Formula, System, Method, Remark, d_max(Ir-C) within the adsorbate [Å], Longest C-C bond length in the adsorbate [Å]
Ir(C2H4)2Cp adsorbed on Ir(111) precovered with 1.9 (Cp) per nm², 1.61 nm² cell, rev-vdW-DF2, the layer has a lower arrangement that the search missed, 2.30, 1.44